| crystal | space group | system | method | remark | result |
|---|---|---|---|---|---|
| wurtzite InN | P63mc | interstitial B, with the pure elements as reservoirs | rev-vdW-DF2 with HSE06 band edges | an unsure finite-size correction; a lower state may be missing; not checked against measurements | formation energy with Fermi level in mid gap -1.38 eV; most stable charge with Fermi level in mid gap 3 e |
| zincblende indium phosphide | - | oxygen interstitial (O(i)), with the pure elements as reservoirs | HSE06 hybrid DFT | a lower state may be missing; not checked against measurements | formation energy with Fermi level in mid gap -1.00 eV; most stable charge with Fermi level in mid gap 0.00 e; formation energy with Fermi level at valence band top (charge 0) -1.00 eV |
| As2Se3 | C2/m | interstitial Na, with the pure elements as reservoirs | HSE06 hybrid DFT | a lower state may be missing; not checked against measurements | formation energy with Fermi level in mid gap -1.35 eV; most stable charge with Fermi level in mid gap 1 e; formation energy with Fermi level at valence band top (charge +1) -1.86 eV |
| cuprite (cuprous oxide) | - | iron interstitial (Fe(i)), with the pure elements as reservoirs | r²SCAN with HSE06 band edges | a lower state may be missing; not checked against measurements | formation energy with Fermi level in mid gap 2.08 eV; most stable charge with Fermi level in mid gap 1 e |
| tetragonal barium titanate | - | substitutional yttrium impurity at the barium site (Y(Ba)), with the pure elements as reservoirs | HSE06 hybrid DFT | the perfect host is probably unstable at 0 K; a hybrid suits this metal reservoir poorly; not checked against measurements | formation energy with Fermi level in mid gap -2.13 eV; most stable charge with Fermi level in mid gap 1 e; formation energy with Fermi level at valence band top (charge +1) -3.81 eV; formation energy with Fermi level at valence band top (charge 0) -0.49 eV |
| 2H-molybdenum diselenide | P63/mmc | substitutional bromine impurity at the selenium site (Br(Se)), with the pure elements as reservoirs | rev-vdW-DF2 with HSE06 band edges | not checked against measurements | formation energy with Fermi level in mid gap 1.00 eV; most stable charge with Fermi level in mid gap 1 e |
| cubic Y2O3 | Ia-3 | Si on Y's site, on the 24d site with 6 O neighbours at a mean 2.28 Å, with the pure elements as reservoirs | rev-vdW-DF2 with HSE06 band edges | not checked against measurements | formation energy with Fermi level in mid gap 3.56 eV; most stable charge with Fermi level in mid gap 1 e |
| zirconia (ZrO2) | Pca21 | substitutional molybdenum impurity at the zirconium site (Mo(Zr)), with the pure elements as reservoirs | HSE06 hybrid DFT | a hybrid suits this metal reservoir poorly; not checked against measurements | formation energy with Fermi level in mid gap 5.64 eV; most stable charge with Fermi level in mid gap 0.00 e; formation energy with Fermi level at valence band top (charge +2) 0.70 eV; formation energy with Fermi level at valence band top (charge +1) 3.05 eV; formation energy with Fermi level at valence band top (charge 0) 5.64 eV; formation energy with Fermi level at valence band top (charge -1) 9.47 eV |
| α-Si3N4 | P31c | Pt on Si's site, on the 6c site with 4 N neighbours at a mean 1.74 Å, with the pure elements as reservoirs | rev-vdW-DF2 with HSE06 band edges | not checked against measurements | formation energy with Fermi level in mid gap 7.74 eV; most stable charge with Fermi level in mid gap -1 e |
| sinoite (disilicon dinitride oxide) | - | substitutional phosphorus impurity at the oxygen site (P(O)), with the pure elements as reservoirs | r²SCAN with HSE06 band edges | not converged with the cell's size; not checked against measurements | formation energy with Fermi level in mid gap 6.71 eV; most stable charge with Fermi level in mid gap -1 e |
| hexagonal boron nitride | - | substitutional hafnium impurity at the boron site (Hf(B)), with the pure elements as reservoirs | rev-vdW-DF2 with HSE06 band edges | not converged with the cell's size; not checked against measurements | formation energy with Fermi level in mid gap 3.65 eV; most stable charge with Fermi level in mid gap 1 e |
| zincblende cadmium sulfide | - | substitutional yttrium impurity at the cadmium site (Y(Cd)), with the pure elements as reservoirs | HSE06 hybrid DFT | a hybrid suits this metal reservoir poorly; not checked against measurements | formation energy with Fermi level in mid gap -3.49 eV; most stable charge with Fermi level in mid gap 1 e; formation energy with Fermi level at valence band top (charge +1) -4.54 eV |
| 4H-silicon carbide | - | substitutional chromium impurity at the silicon site (Cr(Si)), on the 2b site with 4 C neighbours at a mean 1.89 Å, with the pure elements as reservoirs | rev-vdW-DF2 with HSE06 band edges | not checked against measurements | formation energy with Fermi level in mid gap 2.57 eV; most stable charge with Fermi level in mid gap 0.00 e |
| c-indium oxide | - | substitutional antimony impurity at the indium site (Sb(In)), on the 8a site with 6 O neighbours at a mean 2.18 Å, with the pure elements as reservoirs | r²SCAN with HSE06 band edges | not checked against measurements | formation energy with Fermi level in mid gap -1.33 eV; most stable charge with Fermi level in mid gap 2 e |
| HfZrO4 | P-1 | Ti on Hf's site, an ordered alloy, with the pure elements as reservoirs | r²SCAN with HSE06 band edges | not checked against measurements | formation energy with Fermi level in mid gap 1.86 eV; most stable charge with Fermi level in mid gap 0.00 e |
| cubic aluminum antimonide | - | substitutional tin impurity at the aluminum site (Sn(Al)), with the pure elements as reservoirs | HSE06 hybrid DFT | a lower state may be missing; not checked against measurements | formation energy with Fermi level in mid gap 1.00 eV; most stable charge with Fermi level in mid gap 1 e; formation energy with Fermi level at valence band top (charge +1) 0.12 eV; formation energy with Fermi level at valence band top (charge 0) 1.59 eV; formation energy with Fermi level at valence band top (charge -1) 3.16 eV |